Calculated properties

kesterite copper magnesium tin selenide / DFT (r2SCAN) / incompressibility: 59 GPa
Ir3Ni (I4/mmm, tetragonal) / DFT (r2SCAN) / incompressibility: 329 GPa